{"formula": "(0001)-oriented wurtzite ZnO between shorted (110)-oriented tungsten electrodes", "case": "8 cation planes thick, bcc W strained to fit the film, single domain, planes counted from the interface that the polarization points away from", "xc": "r2SCAN+rVV10", "remark": "not checked against measurements; an interface reacted", "density of states at the Fermi level in cation plane 1 [per eV per cation]": 0.046, "density of states at the Fermi level in cation plane 2 [per eV per cation]": 0.0091, "density of states at the Fermi level in cation plane 3 [per eV per cation]": 0.0076, "density of states at the Fermi level in cation plane 4 [per eV per cation]": 0.0078, "density of states at the Fermi level in cation plane 5 [per eV per cation]": 0.0068, "density of states at the Fermi level in cation plane 6 [per eV per cation]": 0.0056}
{"formula": "(0001)-oriented wurtzite Zn₀.₆₇Mg₀.₃₃O between shorted (111)-oriented copper electrodes", "case": "8 cation planes thick, ordered alloy with zigzag chains of the rarer cation, fcc Cu strained to fit the film, abrupt single-domain model, planes counted from the interface that the polarization points away from", "xc": "r2SCAN+rVV10", "remark": "not checked against measurements", "density of states at the Fermi level in cation plane 1 [per eV per cation]": 0.013, "density of states at the Fermi level in cation plane 2 [per eV per cation]": 0.0012, "density of states at the Fermi level in cation plane 3 [per eV per cation]": 0.00010, "density of states at the Fermi level in cation plane 4 [per eV per cation]": 1.7e-05, "density of states at the Fermi level in cation plane 5 [per eV per cation]": 4.6e-05, "density of states at the Fermi level in cation plane 6 [per eV per cation]": 0.00066}